DFT results

anti-CdI2-type Ta2C, at 9 GPa / rev-vdW-DF2 / wavenumber of the lowest-lying optical phonon at the Brillouin zone centre (negative if imaginary) 134.0 1/cm
B2 TiRu (space group Pm-3m), +2% biaxial strain in the (110) plane / LDA / density of states within about 0.2 eV of the Fermi energy 0.267 states/eV per atom / mean Fermi velocity ⟨vF⟩ 7.048 10⁵ m/s / directionally averaged bare plasma frequency 4.904 eV / product of resistivity and electron mean free path, averaged over directions 14.51 10⁻¹⁶ Ω m²
rock-salt CaSe (space group Fm-3m), +3% uniaxial strain along [001], other dimensions held / GGA-PBEsol / elastic strain energy 6.926 meV atom⁻¹ / uniaxial stress σ (positive in tension) 2.986 GPa
rhombohedral Ti2CO (space group R-3m) / GGA-PBEsol (remark: without LO-TO splitting) / highest optical phonon frequency at Γ 698 1/cm
tetragonal Si2GeC (space group P-4m2) / LDA (remark: doubtful: it includes the strain energy of another functional's geometry) / mixing energy relative to SiC and SiGe in the F-43m structure 421.5 meV atom⁻¹
rhombohedral InAlN2 (space group R3m) / PET-OMAD-S (machine-learned potential) / average lattice thermal conductivity at 300 K 52.48 W/m·K / lattice contribution to the thermal conductivity normal to the c axis at 300 K 67.70 W/m·K / orientation-averaged phonon thermal conductivity at 300 K for isotopically pure material 52.76 W/m·K
tetragonal AlZrCSi (space group P4/mmm) / MACE-MPA-0 (machine-learned potential) / G_Hill 35.27 GPa / polycrystalline Young's modulus (Hill) 95.81 GPa / elastic stiffness coefficient c11 210.7 GPa / elastic stiffness coefficient c12 141.8 GPa / elastic stiffness coefficient c13 42.09 GPa / elastic stiffness coefficient c33 175.3 GPa
AlB2-type YB2, -3.6% biaxial strain in the (0001) plane / r²SCAN / (ρλ)_ab 9.302 10⁻¹⁶ Ω m² / ρλ along the c-axis 14.35 10⁻¹⁶ Ω m² / elastic strain energy 39.85 meV atom⁻¹ / mean biaxial stress (tension positive) -15.23 GPa
hexagonal Na3Sb (space group P6_3/mmc), +2% biaxial strain in the (0001) plane, other dimensions held / GGA-PBEsol / direction-averaged hole mass mh (harmonic mean) 0.163 m_e / elastic strain energy 2.663 meV atom⁻¹ / mean biaxial stress (tension positive) 1.079 GPa
tetragonal RbN3 (space group P4/mmm), at 12 GPa / PBE0 / calculated band gap 5.73 eV
alpha-rhombohedral B, -1% biaxial strain in the (0001) plane / GGA-PBEsol (remark: without LO-TO splitting) / highest optical phonon frequency at Γ 1198 1/cm
hexagonal RhRu3 (space group P-6m2) / GGA-PBEsol / elastic stiffness coefficient c13 182.3 GPa / elastic stiffness coefficient c33 657.2 GPa / elastic stiffness coefficient c44 160.7 GPa / directionally averaged bare plasma frequency 7.517 eV / bare in-plane plasma frequency ωp,ab 8.027 eV / Drude plasma energy ħω_p along the c axis 6.375 eV